According to transition-state theory on HSE06-D3(BJ)//r2SCAN+rVV10 with a CCSD(T) cluster correction, the reaction H2O(g) → OH* + H* (dissociative adsorption) at the two atoms of one dimer (bare Si and bare Si) on H/Si(001)-(2×1), H-covered everywhere but the reaction site (2.36 nm² surface cell) (remark: r2SCAN+rVV10 missed its lab check on barriers) has a log10[k(800 °C)/s⁻¹], starting from the adsorbed state of 11.4 and a log10[k(1000 °C)/s⁻¹], starting from the adsorbed state of 11.6.
According to transition-state theory on ωB97M-V//r2SCAN+rVV10 with a CCSD(T) cluster correction, the reaction SiH3* → SiH* + H2(g) (elimination from an adsorbed fragment; the group's H leaves with one of its own H atoms) at the two atoms of one dimer (Ge-SiH3 and Ge-H) on otherwise H-covered Si(001)-2×1 (2.36 nm² cell) (remark: not checked against measurements) has a base-10 logarithm of the barrier-crossing rate constant in s⁻¹ at 400 °C of -3.6, a base-10 logarithm of the barrier-crossing rate constant in s⁻¹ at 600 °C of 0.3, a base-10 logarithm of the barrier-crossing rate constant in s⁻¹ at 800 °C of 2.8 and a base-10 logarithm of the barrier-crossing rate constant in s⁻¹ at 1000 °C of 4.5.
At the transition-state theory on HSE06-D3(BJ)//r2SCAN+rVV10 level, the reaction O-HfCl2(OH)* + H2O → O-HfCl(OH)2* + HCl (co-reactant's ligand exchange; following O-H* + HfCl4 → O-HfCl3* + HCl and then O-HfCl3* + H2O → O-HfCl2(OH)* + HCl; the grafted Hf is bonded to one O and one OH of the surface) on α-cristobalite SiO2(101) with single silanols (one OH per surface Si) at 4.9 per nm² (1.63 nm² surface cell) (remark: r2SCAN+rVV10 missed its lab check on barriers; the products lie above the transition state) shows a log10[k(300 °C)/s⁻¹], starting from the adsorbed state of 5.7 and a log10[k(400 °C)/s⁻¹], starting from the adsorbed state of 7.0.
According to transition-state theory on ωB97M-V//r2SCAN+rVV10, the reaction (O)2Al(OiPr)* + H2O → (O)2Al(OH)* + iPrOH (co-reactant's ligand exchange; following O-H* + AlMe2(OiPr) → O-AlMe(OiPr)* + CH4 and then O-H* + O-AlMe(OiPr)* → (O)2Al(OiPr)* + CH4; the grafted Al is bonded to one Al, two O and one OH of the surface) on hydroxyl-covered α-Al2O3(0001) surface bearing 15.3 bridging OH groups nm⁻² (1.37 nm² surface cell) (remark: r2SCAN+rVV10 missed its lab check on barriers; the products lie above the transition state) has a log10[k(300 °C)/s⁻¹], starting from the adsorbed state of 8.0 and a log10[k(400 °C)/s⁻¹], starting from the adsorbed state of 8.8.
According to transition-state theory on HSE06-D3(BJ)//r2SCAN+rVV10, the reaction O-H* + O-Hf(NEtMe)3* → (O)2Hf(NEtMe)2* + HNEtMe (later ligand exchange; following O-H* + Hf(NEtMe)4 → O-Hf(NEtMe)3* + HNEtMe; the grafted Hf is bonded to two O of the surface) on hydroxylated monoclinic HfO2(-111), with 2.3 terminal OH and 2.3 bridging OH per nm² (1.31 nm² cell) (remark: r2SCAN+rVV10 missed its lab check on barriers; a higher saddle may lie on the way; the products lie above the transition state) has a base-10 logarithm of the barrier-crossing rate constant in s⁻¹ at 100 °C of -1.6, a base-10 logarithm of the barrier-crossing rate constant in s⁻¹ at 200 °C of 1.6, a base-10 logarithm of the barrier-crossing rate constant in s⁻¹ at 300 °C of 3.7 and a base-10 logarithm of the barrier-crossing rate constant in s⁻¹ at 400 °C of 5.1.
At the transition-state theory on RPBE//r2SCAN+rVV10 level, the reaction SiH2* → SiH* + H* (decomposition of an adsorbed fragment; the group's H moves to a surface Si atom that is bonded to its site) bridging neighbouring atoms of two dimers in one row (Si and Si) on otherwise clean Si(001)-2×1, with one C atom in the nearest like top site that isn't bonded to the site (2.36 nm² cell) (remark: r2SCAN+rVV10 missed its lab check on barriers; a state with two lone dangling bonds may have a lower, spin-polarized form) shows a base-10 logarithm of the barrier-crossing rate constant in s⁻¹ at 400 °C of 7.9, a base-10 logarithm of the barrier-crossing rate constant in s⁻¹ at 600 °C of 9.0, a base-10 logarithm of the barrier-crossing rate constant in s⁻¹ at 800 °C of 9.8 and a base-10 logarithm of the barrier-crossing rate constant in s⁻¹ at 1000 °C of 10.3.
According to transition-state theory on r2SCAN+rVV10, the reaction N-H* + SiH3(NMe2) → N-SiH3* + HNMe2 (first ligand exchange) on β-Si3N4(0001) with respective NH2 and NH surface densities of 6.0 and 6.0 nm⁻² (1.50 nm² supercell) (remark: this method missed its lab check on barriers) has a base-10 log of the elementary-step rate constant, in s⁻¹, from the adsorbed initial state at 300 °C of 2.6 and a base-10 log of the elementary-step rate constant, in s⁻¹, from the adsorbed initial state at 400 °C of 3.9.
According to transition-state theory on r2SCAN+rVV10, the reaction O-SiH2(NEt2)* + H2O → O-SiH2(OH)* + HNEt2 (co-reactant's ligand exchange; following O-H* + SiH2(NEt2)2 → O-SiH2(NEt2)* + HNEt2; the grafted Si is bonded to one O of the surface) on amorphous InGaZnO4 surface with an OH density of 6.9 nm⁻² (1.16 nm² surface cell) (remark: this method missed its lab check on barriers; a lower path may exist; one patch of a glass that a learned potential made) has a log10[k(300 °C)/s⁻¹], starting from the adsorbed state of 4.9 and a log10[k(400 °C)/s⁻¹], starting from the adsorbed state of 5.8.
At the transition-state theory on rev-vdW-DF2//r2SCAN+rVV10 level, the reaction O-H* + HfCl4 → O-HfCl3* + HCl (first ligand exchange) on hydroxylated bixbyite In2O3(111) with 3.4 bridging OH/nm² (1.78 nm² surface cell) (remark: r2SCAN+rVV10 missed its lab check on barriers; the products lie above the transition state; the saddle may be that of another motion) shows a log10[k(100 °C)/s⁻¹], starting from the adsorbed state of -2.1, a log10[k(200 °C)/s⁻¹], starting from the adsorbed state of 1.3, a log10[k(300 °C)/s⁻¹], starting from the adsorbed state of 3.5 and a log10[k(400 °C)/s⁻¹], starting from the adsorbed state of 5.0.
According to transition-state theory on RPBE//r2SCAN+rVV10, the reaction SiH2Cl* → SiH2* + Cl* (further dissociation; following SiH2Cl2 → SiH2Cl* + Cl*; the grafted Si is bonded to three Ru of the surface) on bare Ru(0001) (1.01 nm² cell) (remark: not checked against measurements; a ligand had already left the adsorbed group, unlike in the equation; the starting fragment isn't quite the equation's) has a base-10 logarithm of the barrier-crossing rate constant in s⁻¹ at 100 °C of 3.5, a base-10 logarithm of the barrier-crossing rate constant in s⁻¹ at 200 °C of 5.0, a base-10 logarithm of the barrier-crossing rate constant in s⁻¹ at 300 °C of 5.9 and a base-10 logarithm of the barrier-crossing rate constant in s⁻¹ at 400 °C of 6.6.
At the transition-state theory on RPBE//r2SCAN+rVV10 level, the reaction AlCl3(g) → AlCl2* + Cl* (dissociative adsorption; AlCl2 goes to the N atom and Cl to the Ga atom) at two top atoms that surface each other across a trough (bare Ga and bare N) on clean GaN(10-10) (1.32 nm² cell) (remark: r2SCAN+rVV10 missed its lab check on barriers) shows a log10[k(700 °C)/s⁻¹], starting from the adsorbed state of 11.3, a log10[k(900 °C)/s⁻¹], starting from the adsorbed state of 11.4 and a log10[k(1100 °C)/s⁻¹], starting from the adsorbed state of 11.5.
According to transition-state theory on rev-vdW-DF2//r2SCAN+rVV10, the reaction WF6 → WF5* + F* (dissociative adsorption) on clean (110) surface of W (1.13 nm² surface cell) (remark: r2SCAN+rVV10 missed its lab check on barriers; a barrierless path may exist) has a log10[k(100 °C)/s⁻¹], starting from the adsorbed state of 11.2, a log10[k(200 °C)/s⁻¹], starting from the adsorbed state of 11.4, a log10[k(300 °C)/s⁻¹], starting from the adsorbed state of 11.5 and a log10[k(400 °C)/s⁻¹], starting from the adsorbed state of 11.6.
At the transition-state theory on HSE06-D3(BJ)//r2SCAN+rVV10 level, the reaction H* + H* → H2(g) (recombinative desorption) at the two atoms of one dimer (Ge-H and Ge-H) on otherwise clean Ge(001)-2×1 with an in-plane strain of −1.5% (2.48 nm² surface cell) (remark: r2SCAN+rVV10 missed its lab check on barriers; a higher saddle may lie on the way; other bonds change too; the surface rearranged as it relaxed) shows a base-10 logarithm of the barrier-crossing rate constant in s⁻¹ at 300 °C of -3.1, a base-10 logarithm of the barrier-crossing rate constant in s⁻¹ at 400 °C of -0.6 and a base-10 logarithm of the barrier-crossing rate constant in s⁻¹ at 500 °C of 1.3.
At the transition-state theory on rev-vdW-DF2//r2SCAN+rVV10 level, the etch step *MoO + *F → MoOF(g) (the Mo is an adatom, and takes F from the terrace) on Mo(110) with a terrace F density of 0.9 per nm² (1.12 nm² surface cell) (remark: not checked against measurements; a higher saddle may lie on the way; the products lie above the transition state) shows a log10 of the first-order rate constant k (s⁻¹) for crossing the barrier at 25 °C of 8.7, a log10 of the first-order rate constant k (s⁻¹) for crossing the barrier at 250 °C of 10.5 and a log10 of the first-order rate constant k (s⁻¹) for crossing the barrier at 600 °C of 11.5.